compound & space group & system & functional & remark & result \\
\hline
baddeleyite-type HfO₂ & - & Sn-W pair (Sn_Hf–W_Hf), 0 charge state, S = 1, near-C1 symmetry & DD-PBE0 on HSE06 geometries & - & integrated spin density summed over all Hf sites 0.06 electrons; integrated spin density summed over all O sites 0.43 electrons; integrated spin density summed over all Sn sites 0.01 electrons; integrated spin density summed over all W sites 1.50 electrons \\
HfZrO₄ & Pc, No. 7 & La-Ta pair (La_Zr–Ta_Hf), ferroelectric orthorhombic phase with alternating (001) planes of Hf and Zr, q = -1, S = 1/2, near-C1 symmetry & r2SCAN on HSE06 geometries & - & integrated spin density summed over all Hf sites 0.02 electrons; integrated spin density summed over all La sites 0.00 electrons; integrated spin density summed over all O sites 0.23 electrons; integrated spin density summed over all Ta sites 0.64 electrons; integrated spin density summed over all Zr sites 0.11 electrons \\
HfSiO4 & I41/amd & P on Si's site next to P on Si's site, charge +1, spin 1/2, about C1 symmetry & DD-PBE0 on HSE06 geometries & this charge is never the stable one & integrated spin density summed over all Hf sites 0.04 electrons; integrated spin density summed over all O sites 0.47 electrons; integrated spin density summed over all P sites 0.48 electrons; integrated spin density summed over all Si sites 0.01 electrons \\
MgO & - & Mg-site Hf, charge state 0, spin S = 1, roughly C2h local symmetry & PBEsol on HSE06 geometries & another electronic state than HSE06's; not a gapped ground state in this method & integrated spin density summed over all Hf sites 0.85 electrons; integrated spin density summed over all Mg sites 0.48 electrons; integrated spin density summed over all O sites 0.68 electrons \\
hexagonal La2O3 & P-3m1 & Hf on La's site next to Sr on La's site, charge +1, spin 1/2, about C1 symmetry & HSE06 & a lower, rearranged state exists & integrated spin density summed over all Hf sites -0.01 electrons; integrated spin density summed over all La sites -0.01 electrons; integrated spin density summed over all O sites 1.02 electrons; integrated spin density summed over all Sr sites 0.00 electrons \\